Calculated properties

| Formula | Symmetry | System | Method | Remark | Result |
|---|---|---|---|---|---|
| ordered LiMg0.25Zn0.25Cd0.5As | I-42m | - | PBEsol | - | calculated Eg 0.53 eV |
| GaInAg2GeO6 | C2 | - | MACE-MPA-0 (machine-learned potential) | - | S-wave velocity of the polycrystalline material 2.379 km s⁻¹; ΘD (elastic) 327.1 K |
| ScMg2SbO6 | R3 | neutral V_O (site 2 of 2), 40-atom cell, from the pure elements | r²SCAN+rVV10 | - | energy of formation 5.36 eV |
| ordered GaP0.75As0.25 | Cc | neutral Ga_P (site 1 of 3), 32-atom cell, from the pure elements | r2SCAN | doubtful | energy of formation 2.26 eV |
| AlRu2LaO6 | Pmn21 | (010)-oriented surface, 11.1 Å film | MACE-MPA-0 (machine-learned potential) | - | surface formation energy 0.72 J/m^2 |
| antiferrodistortive strontium titanate | - | Ir_Sr, 1 in 8 | HSE06 | - | lattice parameter along the a axis 5.498 Å; c 7.731 Å; average distance from the dopant site to its 12 nearest neighbors 2.741 Å; relative change in volume per atom -1.029 % |
| Sc2Ba2O5 | C2/c | H_O (site 2 of 4), 1 in 20 | PBEsol | doubtful: two programs disagree under PBEsol | total spin moment ms of the cell 1 Bohr magnetons |
| TaMo2 | P4/mmm | (110) surface, 9.0 Å film | HSE06 | doubtful: it includes the strain energy of another functional's geometry | surface formation energy 3.14 J/m^2 |
| CsLiTeBr4Cl2 | C2 | - | AM05 | - | mixing enthalpy with respect to P312 CsLiTeCl6 and P312 CsLiTeBr6 -0.210 meV atom⁻¹ |
| ordered Y2ZnSn0.5Si0.5N4 | Cm | - | PET-OMat-S+D3(BJ) (machine-learned potential) | - | formation energy from the elements -0.96 eV atom⁻¹ |
| SnZrHf | P-62m | (10-10)-oriented surface, 13.3 Å film | r²SCAN+SOC | doubtful: it includes the strain energy of another functional's geometry | surface formation energy 1.91 J/m^2 |
| AuPd5 | C2/m | (010)-oriented surface, 12.4 Å film | HSE12s | - | calculated Eg 0.00 eV |